First-principles data

compound	space group	system	functional	remark	result
BaCu2As2O8	No. 14	-	r2SCAN meta-GGA	-	one-dimensional rms displacement of Ba atoms at 0 K 0.041 angstrom; one-dimensional rms displacement of Cu atoms at 0 K 0.045 angstrom; one-dimensional rms displacement of As atoms at 0 K 0.036 angstrom; one-dimensional rms displacement of O atoms at 0 K 0.061 angstrom
CrCu2Se4	No. 111	-	r2SCAN+rVV10	without LO-TO splitting	highest-frequency Γ mode without LO–TO splitting 378 cm-1
ordered GeTe0.8S0.2	No. 44	-	r2SCAN+rVV10 and r2SCAN	-	isotropic average of the electronic dielectric tensor 38.52
dolomite-type MgSnB2O6	-	-	r2SCAN meta-GGA	-	vibrational free energy at 50 K 103 meV atom⁻¹; vibrational free energy at 100 K 103 meV atom⁻¹; vibrational free energy at 200 K 98 meV atom⁻¹; vibrational free energy at 298 K 87 meV atom⁻¹; vibrational free energy at 600 K 26 meV atom⁻¹; vibrational free energy at 1000 K -105 meV atom⁻¹
hafnium monosulfide (HfS)	No. 109	-	r2SCAN meta-GGA	-	vibrational free energy at 50 K 42 meV atom⁻¹; vibrational free energy at 100 K 40 meV atom⁻¹; vibrational free energy at 200 K 26 meV atom⁻¹; vibrational free energy at 298 K 3 meV atom⁻¹; vibrational free energy at 600 K -109 meV atom⁻¹; vibrational free energy at 1000 K -316 meV atom⁻¹
Al4CON2	No. 121	at 300 K	r2SCAN meta-GGA	-	median free path ℓ of the phonons that carry heat 72 nm; median vg of heat-carrying phonons 5.8 km s⁻¹; thermal-conductivity-weighted median phonon lifetime 12 ps
C6H6CuN5	No. 59	-	r2SCAN+rVV10	-	averaged Cu self-IFC 95 N/m; averaged C self-IFC 879 N/m; averaged N self-IFC 646 N/m; averaged H self-IFC 221 N/m
V7S8	P-1	at 300 K	r2SCAN meta-GGA	-	κ_lat (a axis) 7.9 W m-1 K-1; lattice contribution to the b-axis thermal conductivity 7.7 W m-1 K-1; κL,c 9.8 W m-1 K-1
ZnCr5S8	I-4m2	at 600 K	r2SCAN meta-GGA	-	median free path ℓ of the phonons that carry heat 49 nm; median vg of heat-carrying phonons 3.2 km s⁻¹; thermal-conductivity-weighted median phonon lifetime 13 ps
Mo4BiAgO14	No. 79	holes in the valence band	r2SCAN + SOC	The holes are so heavy that they may hop rather than move in bands, which the calculation assumes	absolute Seebeck coefficient S(T = 600 K) at doping level N = 1e+18 cm⁻³ 760 μV K⁻¹; absolute Seebeck coefficient S(T = 600 K) at doping level N = 1e+19 cm⁻³ 562 μV K⁻¹; absolute Seebeck coefficient S(T = 600 K) at doping level N = 1e+20 cm⁻³ 362 μV K⁻¹; absolute Seebeck coefficient S(T = 600 K) at doping level N = 1e+21 cm⁻³ 153 μV K⁻¹
Rh4YB4	No. 137	-	r2SCAN meta-GGA	-	a-axis resistivity at 300 K 66 micro-ohm cm; resistivity parallel to c at 300 K 99 micro-ohm cm
Ba2SrAs2O8	No. 166	electron carriers	HSE06 + SOC	-	absolute Seebeck coefficient S(T = 300 K) at doping level N = 1e+18 cm⁻³ -379 μV K⁻¹; absolute Seebeck coefficient S(T = 300 K) at doping level N = 1e+19 cm⁻³ -191 μV K⁻¹; absolute Seebeck coefficient S(T = 300 K) at doping level N = 1e+20 cm⁻³ -57 μV K⁻¹